First-principles data

1. CaGeIrO6 (P-31c): DFT-r2SCAN magnitude of CQ(Ge) 8.64 MHz, highest-frequency Ge NQR line 1.44 MHz, O-site Vzz 6.78 ×10²¹ V/m², O-site field-gradient asymmetry parameter 0.64, magnitude of CQ(O) 4.20 MHz, highest-frequency O NQR line 1.18 MHz
2. GaLa4NSb (Cmcm): r2SCAN+rVV10 g(EF) 0.71 per eV per atom
3. C12H14FeN4O6 (P-1): r2SCAN+rVV10 bulk-to-shear modulus ratio 2.07, longitudinal sound velocity 4.06 km s⁻¹, transverse wave speed cT 2.20 km s⁻¹, average sound speed v_avg 2.46 km s⁻¹, θ_Debye 349 K, κ_min 1.1 W m⁻¹ K⁻¹
4. Ca2H6Pd (I4/mmm): DFT-r2SCAN magnitude of CQ(Pd) 133 MHz, highest-frequency Pd NQR line 39.9 MHz
5. Ba2O10P2Pu (C2/m): DFT-r2SCAN formation enthalpy -3.0 eV per atom
6. Ca6NSi2 (Fm-3m): DFT-r2SCAN number of interstitial electrons per formula unit 0.51
7. KGd2CuSe4 (Cmcm): r2SCAN+rVV10 K-site Vzz 0.66 ×10²¹ V/m², K-site field-gradient asymmetry parameter 0.04, magnitude of CQ(K) 0.957 MHz, highest-frequency K NQR line 0.479 MHz, Gd-site Vzz 1.40 ×10²¹ V/m², Gd-site field-gradient asymmetry parameter 0.19
8. Ca2SnAs2 (P4/mbm): r2SCAN+rVV10 DOS at EF with SOC 0.61 per eV per atom
9. F16Sn7 (C2/c): r2SCAN+rVV10 tin 5s occupation number per atom 1.6, centroid of the occupied Sn 5s PDOS (E_VBM = 0) -3.30 eV, tin 5p occupation number per atom 0.8, centroid of the occupied Sn 5p PDOS (E_VBM = 0) -3.75 eV, fluorine 2p occupation number per atom 5.6, centroid of the occupied F 2p PDOS (E_VBM = 0) -4.15 eV
10. LaMg2Si2 (P4/mmm): DFT-r2SCAN (remark: metallic, and in good metals electrons carry most of the heat) electron thermal conductivity ke at 300 K (WF law) 35 W m⁻¹ K⁻¹, bulk-to-shear modulus ratio 1.29, longitudinal sound velocity 6.15 km s⁻¹, transverse wave speed cT 3.80 km s⁻¹, average sound speed v_avg 4.19 km s⁻¹, θ_Debye 447 K, κ_min 0.98 W m⁻¹ K⁻¹
11. Co5Fe3 (C2): DFT-r2SCAN worst-axis resistivity scaling figure of merit ρ0 × λ 8.75 ×10⁻¹⁶ Ω m², transport spin polarization 66 %
12. La6SbSi2 (Immm): DFT-r2SCAN g(EF) 0.74 per eV per atom
13. Ca2Se4Sn (Cmmm): r2SCAN+rVV10 electron effective mass along c 0.25 m_0, electron effective mass along the b axis 0.30 m_0, effective mass of electrons along the crystallographic a axis 0.39 m_0
14. LiSiBO4 (I-4): DFT-r2SCAN elastic stiffness C11 196 GPa, elastic stiffness C12 22.2 GPa, elastic stiffness C13 77.1 GPa, elastic stiffness C33 184 GPa, elastic stiffness C44 92.6 GPa, elastic stiffness C66 80.4 GPa
15. Co3Ga2Pr (P6/mmm): DFT-r2SCAN mean Pr Bader volume 19.3 Å³, mean Co Bader volume 14.2 Å³, mean Ga Bader volume 15.6 Å³
16. BPd6Sc2 (P4/mmm): DFT-r2SCAN g(EF) 0.46 per eV per atom